Calculated properties

1. tetragonal Ba2TlVO6 (I4/m): GGA-PBEsol crystallographic density D_x 7.556 g/cm³, average nearest-neighbor distance 2.093 Å, a-axis lattice constant 5.780 Å, cell parameter along the c axis 8.235 Å, average distance from the V site to its 6 nearest neighbors 1.879 Å